PET-OMat-S (machine-learned potential) predicts that Pt₅Cr in P4/mmm has an atomic volume of 14.9 A^3/atom.